DFT results

crystal	system	method	remark	result
a free-standing (-111) film of 6 cation layers cut from monoclinic (P21/c) Hf0.5Zr0.5O2	Hf and Zr in alternate planes, 2×1 cell, bare, doped with 2 Y for Hf and 1 O vacancy per 88 Å² cell, dopants in the middle layers	r2SCAN on r2SCAN+rVV10 geometries	not checked against measurements	E_sol vs. Y2O3 (bixbyite, consumed) and HfO2 (monoclinic, released) 0.771 eV per Y; size of the change in the vacuum-level discontinuity caused by doping 0.18 eV
a free-standing (001) film of 6 cation layers cut from monoclinic (P21/c) ZrO2	2×1 cell, bare, doped with 2 Y for Zr and 1 O vacancy per 54 Å² cell, dopants in the outermost cation layer	one-shot HSE06 on r2SCAN+rVV10 orbitals and geometries	not checked against measurements	E_sol vs. Y2O3 (bixbyite, consumed) and ZrO2 (monoclinic, released) 0.046 eV per Y
vacuum-separated HfO2 (100) slab containing 6 cation planes and constructed from the non-centrosymmetric orthorhombic structure (space group Pca2_1)	spontaneous polarization along c, 1×2 cell, bare surfaces, co-doped with 1 Y (on Hf) and 1 H (interstitial) per 51 Å², dopants in the outermost cation plane	r2SCAN on r2SCAN+rVV10 geometries	not checked against measurements; the doped film is only metastable	solution energy, taking up bixbyite Y2O3 and H2O and giving off monoclinic HfO2 -1.484 eV per Y; change in vacuum-level offset upon doping (face nearer the dopants minus far face) -1.34 eV